{"formula": "magnesium lanthanum silicide Mg₂LaSi₂", "sg": "P4/mmm", "xc": "PET-OMAD-S (machine-learned potential)", "volume per atom [Å³/atom]": 21.0}
{"formula": "AlGa₂As₂Sb", "sg": "P3m1", "xc": "DFT (r2SCAN)", "volume per atom [Å³/atom]": 24.9}
{"formula": "B8 BaO", "xc": "PET-MAD-S 1.6 (machine-learned potential)", "volume per atom [Å³/atom]": 20.6}
{"formula": "scandium platinum boride Sc₂Pt₆B", "sg": "Fm-3m", "xc": "SevenNet-0 (machine-learned potential)", "volume per atom [Å³/atom]": 15.5}
{"formula": "B₅N₃As₂", "sg": "Cm", "case": "(001) biaxial strain, ε = +2%", "xc": "DFT-PBEsol", "volume per atom [Å³/atom]": 8.9}
{"formula": "ordered GaP₀.₈₇₅Sb₀.₁₂₅", "sg": "I-42m", "case": "(001) biaxial strain, ε = -0.8%", "xc": "DFT-PBEsol", "volume per atom [Å³/atom]": 20.8}
{"formula": "PtNi2Cu3", "sg": "Amm2", "xc": "DFT (r2SCAN)", "volume per atom [Å³/atom]": 11.9}
{"formula": "iron cobalt germanide Fe₂Co₃Ge", "sg": "P-3m1", "xc": "MACE-MPA-0 (machine-learned potential)", "volume per atom [Å³/atom]": 11.7}
{"formula": "NiSiP2", "sg": "P-4m2", "case": "P-4m2 order", "xc": "DFT (r2SCAN)", "volume per atom [Å³/atom]": 16.6}
{"formula": "GeSiC", "sg": "Ima2", "xc": "DFT-PBEsol", "volume per atom [Å³/atom]": 13.5}
{"formula": "cesium cadmium cobalt hydride CsCdCoH₆", "sg": "P312", "case": "3 GPa", "xc": "DFT-PBEsol", "volume per atom [Å³/atom]": 12.3}
{"formula": "MgZr₈ intermetallic", "sg": "P6/mmm", "xc": "MACE-MPA-0 (machine-learned potential)", "volume per atom [Å³/atom]": 22.9}